Relaxed structures from a DFT study of interstitial Na at the Cd core of the 30° Shockley partial in CdTe (F-43m)

They can include metastable forms and reference structures, such as a clean host or a free molecule. Learned potentials proposed many of the starting structures, and made any amorphous part.

The defect in the dipole's cell (Cd288NaTe288), relaxed in r2SCAN:
577
Lattice="24.8616 -22.7179 1.0841 23.4425 22.7179 -1.3517 0 0 18.5481" pbc="T T T"
Cd 33.174 11.88 -0.669
Te 30.517 10.889 -0.553
Cd 17.085 11.756 -0.552
Te 17.123 14.624 -0.55
Te 19.811 7.058 -0.49
Te 27.884 7.088 -0.457
Cd 30.536 8.065 -0.533
Te 22.477 10.847 -0.488
Cd 25.154 11.795 -0.49
Te 25.177 14.635 -0.463
Cd 19.814 15.554 -0.473
Cd 27.854 15.609 -0.506
Cd 27.95 4.257 -0.362
Cd 22.485 8 -0.449
Te 19.881 18.42 -0.39
Te 27.903 18.443 -0.42
Cd 22.601 19.294 -0.372
Te 22.893 22.148 -0.221
Te 30.871 -0.51 -0.128
Cd 17.448 0.378 -0.054
Cd 25.512 0.47 -0.138
Cd 33.48 0.515 -0.121
Te 20.353 -4.247 0.128
Cd 31.093 -3.351 0.109
Cd 23.011 -3.308 0.06
Te 36.627 -4.199 0.208
Te 17.764 -8.03 0.343
Cd 36.601 -7.092 0.327
Cd 15.045 -3.241 0.344
Cd 12.416 -7.068 0.613
Cd 39.329 -3.364 0.609
Te 9.738 -8.027 0.73
Te 12.4 -4.275 0.69
Cd 7.142 -3.279 0.848
Te 39.648 -0.462 0.943
Cd 45.18 0.36 0.92
Te 7.243 -0.447 0.963
Cd 4.612 0.505 1.088
Na 42.419 1.734 1.119
Te 4.871 3.337 1.325
Cd 7.599 4.258 1.336
Cd 39.889 4.411 1.314
Te 7.654 7.109 1.44
Te 39.925 7.197 1.407
Cd 37.244 0.754 1.582
Te 13.118 3.179 1.617
Te 37.222 3.514 1.626
Cd 10.374 7.979 1.553
Cd 34.522 8.146 1.625
Te 34.528 10.952 1.641
Cd 13.069 11.782 1.642
Te 15.761 7.036 1.735
Cd 15.776 4.169 1.784
Te 31.893 7.119 1.784
Cd 18.439 7.974 1.82
Te 18.442 10.833 1.772
Te 26.504 10.863 1.829
Cd 21.122 11.775 1.827
Cd 29.171 11.834 1.771
Te 21.154 14.628 1.846
Te 29.183 14.662 1.806
Te 21.262 3.302 1.935
Cd 31.924 4.3 1.863
Te 23.856 7.08 1.876
Cd 26.523 8.028 1.86
Cd 23.846 15.558 1.865
Cd 26.595 19.392 1.91
Cd 13.601 0.31 1.99
Te 29.303 3.293 1.964
Cd 23.925 4.241 1.969
Te 23.911 18.402 1.957
Te 26.866 -0.491 2.19
Te 34.879 -0.505 2.202
Cd 21.507 0.476 2.174
Cd 29.511 0.467 2.172
Te 18.871 -0.483 2.259
Cd 24.454 -18.424 2.433
Te 24.376 -4.255 2.383
Te 32.487 -4.27 2.442
Cd 27.044 -3.324 2.374
Te 21.725 -19.453 2.498
Te 24.466 -15.601 2.524
Cd 27.165 -14.653 2.499
Te 27.172 -11.814 2.523
Cd 29.863 -10.885 2.539
Te 21.78 -8.024 2.542
Te 29.846 -8.037 2.495
Cd 24.452 -7.086 2.484
Cd 35.174 -3.379 2.486
Cd 19.006 -3.304 2.453
Cd 19.172 -14.6 2.619
Te 35.244 -11.869 2.622
Cd 21.823 -10.847 2.566
Cd 32.535 -7.133 2.55
Te 16.37 -4.281 2.628
Te 19.144 -11.791 2.664
Te 37.945 -8.057 2.658
Cd 16.419 -7.088 2.67
Cd 13.766 -10.839 2.845
Cd 40.641 -7.162 2.849
Te 13.753 -8.033 2.914
Te 40.699 -4.282 2.921
Cd 43.412 -3.37 3.018
Cd 11.126 -3.273 3.035
Cd 8.412 -7.072 3.057
Te 8.443 -4.255 3.148
Te 43.583 -0.486 3.215
Te 11.192 -0.471 3.33
Cd 8.586 0.539 3.264
Te 3.303 -0.482 3.41
Cd 40.87 0.41 3.481
Cd 0.674 0.486 3.506
Te 41.163 3.29 3.614
Te 8.949 3.347 3.662
Cd 38.572 8.136 3.738
Cd 11.721 4.178 3.865
Te 11.7 7.045 3.896
Te 35.892 7.225 3.932
Cd 35.828 4.435 3.96
Cd 14.398 7.95 4.05
Te 14.406 10.826 3.975
Cd 33.174 11.882 3.97
Te 17.21 3.283 4.146
Cd 30.536 8.065 4.106
Te 22.476 10.852 4.149
Te 30.518 10.889 4.085
Cd 17.089 11.758 4.087
Te 17.124 14.623 4.086
Cd 27.856 15.61 4.133
Te 33.273 3.318 4.189
Cd 19.877 4.223 4.243
Te 19.814 7.07 4.152
Te 27.883 7.088 4.18
Cd 22.489 8.007 4.19
Cd 25.155 11.794 4.151
Te 25.18 14.634 4.181
Cd 19.813 15.556 4.166
Te 19.878 18.416 4.247
Te 27.905 18.443 4.219
Te 25.299 3.3 4.298
Cd 27.95 4.257 4.275
Cd 22.581 19.359 4.271
Te 14.905 -0.501 4.499
Te 22.869 -0.479 4.502
Te 30.866 -0.511 4.503
Cd 25.516 0.472 4.498
Cd 33.475 0.512 4.502
Cd 17.525 0.474 4.582
Cd 28.418 -18.439 4.735
Te 28.414 -4.264 4.703
Cd 31.091 -3.351 4.745
Cd 23.02 -3.307 4.698
Te 25.709 -19.399 4.759
Te 28.487 -15.598 4.816
Cd 31.192 -14.674 4.848
Cd 25.831 -10.87 4.841
Te 25.801 -8.033 4.805
Cd 28.481 -7.107 4.806
Te 20.366 -4.257 4.77
Te 36.595 -4.236 4.845
Cd 20.443 -18.425 4.861
Te 20.466 -15.609 4.924
Cd 23.153 -14.643 4.855
Te 23.149 -11.814 4.882
Te 31.207 -11.822 4.861
Cd 33.91 -10.93 4.942
Te 33.903 -8.06 4.879
Cd 20.431 -7.079 4.865
Cd 15.027 -3.277 4.945
Cd 17.8 -10.849 4.993
Te 17.769 -8.037 4.983
Cd 36.586 -7.123 4.963
Te 15.119 -11.777 5.152
Cd 12.418 -7.078 5.25
Te 12.396 -4.276 5.349
Cd 39.308 -3.488 5.26
Te 9.737 -8.024 5.369
Cd 7.146 -3.286 5.479
Te 47.583 -0.508 5.501
Te 7.265 -0.453 5.592
Cd 44.947 0.471 5.571
Te 39.524 -0.592 5.7
Cd 4.635 0.503 5.739
Cd 12.497 0.305 5.831
Te 4.883 3.336 5.963
Cd 7.615 4.251 5.995
Cd 39.932 4.401 5.981
Te 39.929 7.192 6.035
Te 7.658 7.103 6.086
Cd 37.181 0.779 6.242
Te 13.034 3.17 6.184
Cd 10.382 7.956 6.237
Te 37.241 3.527 6.26
Cd 34.525 8.143 6.263
Te 34.53 10.949 6.278
Cd 13.062 11.78 6.283
Cd 15.744 4.073 6.442
Te 15.737 6.97 6.376
Te 31.895 7.118 6.42
Te 18.433 10.811 6.409
Cd 29.171 11.831 6.409
Te 29.18 14.659 6.445
Cd 31.925 4.298 6.503
Te 23.859 7.082 6.513
Cd 18.406 7.946 6.46
Cd 26.526 8.027 6.498
Te 26.504 10.862 6.468
Cd 21.112 11.764 6.466
Te 21.15 14.619 6.483
Cd 23.836 15.572 6.498
Cd 26.589 19.396 6.545
Te 21.27 3.302 6.578
Te 29.303 3.292 6.6
Cd 23.931 4.243 6.607
Te 23.901 18.417 6.582
Te 26.867 -0.49 6.828
Te 34.837 -0.516 6.841
Cd 21.518 0.473 6.808
Cd 29.514 0.466 6.809
Te 18.883 -0.476 6.891
Te 24.377 -4.254 7.024
Cd 27.045 -3.323 7.013
Cd 24.405 -18.432 7.087
Cd 27.162 -14.651 7.136
Te 29.843 -8.037 7.131
Cd 24.452 -7.086 7.122
Te 32.483 -4.271 7.078
Cd 35.173 -3.385 7.134
Cd 18.991 -3.302 7.072
Te 21.716 -19.42 7.158
Te 24.469 -15.602 7.165
Te 27.171 -11.812 7.159
Cd 29.861 -10.885 7.175
Cd 21.823 -10.848 7.206
Te 21.78 -8.024 7.183
Cd 32.531 -7.133 7.184
Cd 19.179 -14.609 7.26
Te 35.243 -11.886 7.272
Te 19.146 -11.797 7.302
Te 37.94 -8.064 7.298
Cd 16.42 -7.074 7.299
Te 16.357 -4.271 7.258
Cd 13.767 -10.837 7.483
Cd 40.643 -7.189 7.497
Te 13.756 -8.031 7.552
Te 40.704 -4.319 7.577
Cd 8.407 -7.074 7.699
Cd 43.411 -3.38 7.66
Cd 11.087 -3.214 7.667
Te 8.429 -4.26 7.789
Te 43.596 -0.525 7.87
Cd 8.653 0.43 7.909
Cd 40.993 0.515 7.945
Te 3.271 -0.478 8.031
Cd 0.626 0.478 8.093
Te 11.24 -0.484 8.162
Te 8.931 3.283 8.311
Te 41.188 3.323 8.254
Cd 38.582 8.13 8.373
Cd 11.706 4.033 8.525
Te 11.708 6.948 8.55
Cd 35.843 4.43 8.603
Te 35.899 7.223 8.568
Te 14.4 10.81 8.609
Cd 33.174 11.878 8.606
Cd 14.378 7.935 8.674
Cd 30.537 8.063 8.742
Te 30.518 10.887 8.721
Cd 17.085 11.74 8.725
Te 17.126 14.604 8.731
Te 17.199 3.231 8.791
Te 33.281 3.319 8.826
Te 19.81 7.059 8.784
Te 27.884 7.086 8.817
Cd 22.483 8.003 8.825
Te 22.474 10.849 8.787
Cd 25.151 11.799 8.785
Te 25.174 14.639 8.812
Cd 19.814 15.546 8.805
Cd 27.851 15.612 8.768
Te 25.299 3.299 8.936
Cd 19.85 4.207 8.872
Cd 27.95 4.255 8.911
Te 19.881 18.403 8.89
Te 27.9 18.445 8.855
Cd 22.578 19.365 8.905
Te 14.867 -0.553 8.962
Te 22.864 -0.478 9.144
Te 30.862 -0.512 9.145
Cd 25.513 0.47 9.135
Cd 17.451 0.378 9.22
Cd 33.469 0.513 9.152
Te 28.414 -4.265 9.341
Cd 23.012 -3.308 9.334
Te 25.713 -19.406 9.39
Cd 28.414 -18.441 9.367
Te 25.803 -8.032 9.443
Cd 28.483 -7.107 9.445
Te 20.354 -4.247 9.401
Cd 31.092 -3.352 9.384
Cd 20.433 -18.421 9.487
Te 28.485 -15.599 9.451
Cd 31.184 -14.666 9.481
Cd 23.157 -14.639 9.492
Te 23.153 -11.81 9.52
Te 31.207 -11.815 9.497
Cd 25.835 -10.868 9.48
Te 33.907 -8.043 9.514
Cd 20.427 -7.069 9.502
Te 36.612 -4.22 9.483
Te 20.473 -15.6 9.569
Cd 33.906 -10.908 9.573
Cd 17.8 -10.844 9.626
Te 17.765 -8.031 9.616
Cd 36.594 -7.108 9.601
Cd 15.047 -3.242 9.618
Te 15.121 -11.78 9.786
Cd 12.417 -7.069 9.887
Cd 39.32 -3.41 9.885
Te 9.74 -8.029 10.004
Te 12.402 -4.276 9.964
Cd 7.139 -3.279 10.122
Te 47.589 -0.505 10.135
Te 39.571 -0.523 10.208
Te 7.232 -0.447 10.238
Cd 44.947 0.462 10.203
Cd 4.599 0.501 10.364
Te 4.872 3.333 10.6
Cd 7.598 4.256 10.611
Cd 39.942 4.392 10.58
Te 7.653 7.108 10.714
Te 39.926 7.19 10.678
Cd 10.373 7.977 10.828
Cd 37.218 0.765 10.863
Te 13.119 3.179 10.891
Te 37.248 3.52 10.904
Cd 34.529 8.142 10.896
Te 34.53 10.949 10.914
Cd 13.067 11.778 10.917
Te 15.761 7.035 11.011
Cd 29.172 11.834 11.044
Cd 15.777 4.168 11.059
Cd 31.925 4.299 11.133
Te 23.855 7.081 11.149
Te 31.897 7.119 11.057
Cd 18.44 7.971 11.097
Cd 26.523 8.027 11.133
Te 18.443 10.83 11.053
Te 26.504 10.862 11.1
Cd 21.122 11.776 11.105
Te 21.153 14.628 11.127
Te 29.184 14.662 11.078
Cd 23.839 15.576 11.133
Te 21.262 3.303 11.209
Te 29.304 3.293 11.237
Cd 23.925 4.241 11.242
Te 23.9 18.42 11.216
Cd 26.587 19.4 11.18
Cd 13.602 0.309 11.262
Cd 21.508 0.476 11.448
Cd 29.509 0.468 11.447
Te 18.872 -0.483 11.534
Te 26.864 -0.49 11.465
Te 34.859 -0.506 11.479
Cd 27.044 -3.323 11.649
Cd 24.405 -18.441 11.714
Te 24.376 -4.253 11.657
Te 32.486 -4.27 11.716
Cd 19.007 -3.304 11.727
Te 21.718 -19.425 11.786
Te 24.473 -15.607 11.8
Cd 27.163 -14.652 11.773
Te 27.174 -11.812 11.797
Cd 29.863 -10.885 11.814
Cd 21.822 -10.845 11.84
Te 21.78 -8.022 11.816
Te 29.845 -8.036 11.769
Cd 24.452 -7.085 11.759
Cd 32.534 -7.133 11.826
Cd 35.174 -3.377 11.763
Cd 19.17 -14.602 11.892
Te 35.243 -11.871 11.897
Te 19.145 -11.79 11.938
Te 37.943 -8.063 11.933
Cd 16.421 -7.089 11.943
Te 16.371 -4.282 11.902
Cd 13.768 -10.84 12.115
Cd 40.641 -7.174 12.125
Te 13.754 -8.033 12.187
Te 40.703 -4.302 12.198
Cd 8.413 -7.073 12.33
Cd 43.413 -3.376 12.293
Cd 11.127 -3.274 12.308
Te 8.444 -4.256 12.42
Te 43.592 -0.52 12.516
Cd 8.587 0.539 12.531
Cd 40.983 0.508 12.496
Te 11.193 -0.471 12.601
Te 3.265 -0.475 12.675
Cd 0.62 0.479 12.728
Te 8.951 3.348 12.935
Te 41.194 3.316 12.87
Cd 38.578 8.143 13.002
Cd 11.722 4.18 13.139
Cd 35.829 4.433 13.222
Te 11.701 7.047 13.171
Te 35.898 7.225 13.205
Cd 33.176 11.882 13.241
Cd 14.398 7.952 13.325
Te 14.407 10.829 13.251
Te 17.21 3.283 13.42
Te 19.815 7.069 13.429
Cd 30.537 8.065 13.377
Te 22.478 10.852 13.425
Te 30.519 10.89 13.357
Cd 17.09 11.761 13.365
Cd 25.156 11.796 13.42
Te 17.124 14.627 13.368
Te 25.181 14.635 13.442
Cd 19.814 15.56 13.447
Cd 27.857 15.611 13.403
Te 33.273 3.32 13.461
Cd 19.878 4.222 13.519
Cd 27.949 4.257 13.547
Te 27.885 7.088 13.452
Cd 22.489 8.007 13.465
Te 19.878 18.42 13.535
Te 27.906 18.444 13.483
Cd 22.58 19.362 13.54
Te 25.299 3.3 13.571
Te 14.906 -0.502 13.772
Te 22.869 -0.478 13.777
Te 30.861 -0.51 13.78
Cd 25.516 0.472 13.773
Cd 33.468 0.514 13.779
Cd 17.526 0.474 13.856
Te 25.712 -19.404 14.026
Cd 28.413 -18.439 14.005
Te 20.366 -4.256 14.045
Te 28.414 -4.263 13.978
Cd 23.021 -3.307 13.972
Cd 31.092 -3.35 14.02
Cd 20.436 -18.417 14.102
Te 28.49 -15.597 14.089
Cd 31.193 -14.672 14.122
Cd 23.157 -14.636 14.118
Te 31.21 -11.82 14.135
Cd 25.834 -10.866 14.114
Te 25.803 -8.03 14.08
Cd 20.432 -7.077 14.139
Cd 28.482 -7.105 14.081
Te 36.607 -4.223 14.117
Te 20.473 -15.597 14.199
Te 23.152 -11.807 14.155
Cd 33.913 -10.924 14.216
Te 33.908 -8.054 14.152
Cd 36.591 -7.11 14.234
Cd 15.028 -3.278 14.219
Cd 17.802 -10.848 14.265
Te 17.77 -8.036 14.258
Te 15.119 -11.771 14.424
Cd 12.419 -7.079 14.523
Cd 39.317 -3.431 14.513
Te 9.738 -8.024 14.642
Te 12.396 -4.276 14.623
Cd 7.147 -3.285 14.749
Te 39.528 -0.521 14.769
Te 47.576 -0.504 14.773
Cd 44.937 0.473 14.841
Te 7.263 -0.451 14.857
Cd 4.632 0.505 14.984
Cd 12.497 0.306 15.102
Cd 39.88 4.43 15.107
Te 4.886 3.336 15.232
Cd 7.617 4.254 15.267
Te 39.925 7.209 15.312
Te 7.66 7.107 15.36
Cd 37.184 0.773 15.47
Te 13.034 3.17 15.458
Te 37.227 3.526 15.535
Cd 10.384 7.962 15.511
Cd 34.525 8.145 15.529
Te 34.529 10.951 15.551
Cd 13.065 11.792 15.556
Cd 15.745 4.074 15.716
Te 15.738 6.972 15.651
Te 31.895 7.12 15.694
Cd 18.407 7.948 15.736
Te 18.434 10.813 15.687
Te 26.505 10.863 15.738
Cd 21.113 11.763 15.741
Cd 29.172 11.832 15.681
Te 29.18 14.66 15.716
Cd 31.922 4.3 15.772
Te 23.86 7.081 15.787
Cd 26.527 8.028 15.77
Te 21.153 14.619 15.76
Cd 23.843 15.557 15.765
Te 23.914 18.403 15.838
Cd 26.6 19.393 15.814
Te 21.271 3.301 15.852
Te 29.302 3.293 15.874
Cd 23.932 4.243 15.881
Te 26.867 -0.489 16.104
Te 34.846 -0.51 16.113
Cd 21.517 0.473 16.083
Cd 29.514 0.468 16.088
Te 18.882 -0.476 16.166
Cd 24.404 -18.43 16.34
Te 24.378 -4.253 16.298
Cd 18.991 -3.302 16.347
Cd 27.045 -3.322 16.287
Te 21.714 -19.415 16.415
Te 24.472 -15.6 16.432
Cd 27.164 -14.649 16.406
Te 27.174 -11.81 16.433
Cd 29.863 -10.882 16.448
Te 29.847 -8.034 16.405
Cd 24.452 -7.085 16.396
Te 32.487 -4.268 16.352
Cd 35.178 -3.38 16.403
Cd 19.18 -14.605 16.524
Te 35.247 -11.879 16.546
Cd 21.823 -10.846 16.478
Te 21.78 -8.022 16.458
Cd 32.535 -7.129 16.458
Te 16.357 -4.271 16.533
Te 19.146 -11.793 16.578
Te 37.946 -8.048 16.571
Cd 16.42 -7.073 16.573
Cd 13.767 -10.836 16.756
Te 13.756 -8.03 16.827
Cd 40.642 -7.152 16.764
Te 40.7 -4.272 16.841
Cd 43.409 -3.347 16.932
Cd 11.087 -3.213 16.939
Cd 8.408 -7.073 16.971
Cd 40.897 0.512 17.017
Te 8.428 -4.258 17.06
Te 43.571 -0.467 17.185
Cd 8.651 0.432 17.175
Te 3.303 -0.481 17.295
Cd 0.669 0.485 17.315
Te 11.238 -0.483 17.431
Te 41.125 3.369 17.464
Te 8.931 3.285 17.584
Cd 38.572 8.134 17.649
Cd 11.706 4.035 17.798
Te 11.709 6.951 17.823
Te 35.891 7.229 17.843
Cd 35.827 4.439 17.87
Cd 14.379 7.941 17.947
Te 14.401 10.818 17.881
Te 17.199 3.231 18.065
Te 33.273 3.32 18.099
Cd 19.85 4.207 18.147
Te 14.865 -0.552 18.237
Te 25.3 3.299 18.211
Te 22.864 -0.478 18.419
Cd 28.422 -18.439 18.635
Te 28.416 -4.264 18.615
Te 25.714 -19.404 18.65
Cd 20.428 -18.409 18.718
Te 28.486 -15.597 18.724
Te 25.804 -8.032 18.717
Cd 28.484 -7.107 18.718
Te 20.471 -15.598 18.843
Cd 31.187 -14.663 18.754
Cd 23.159 -14.639 18.753
Te 23.152 -11.811 18.793
Te 31.211 -11.811 18.771
Cd 25.835 -10.868 18.752
Cd 33.91 -10.901 18.846
Te 33.915 -8.034 18.788
Cd 20.426 -7.069 18.776
Cd 17.799 -10.843 18.901
Te 15.12 -11.777 19.062
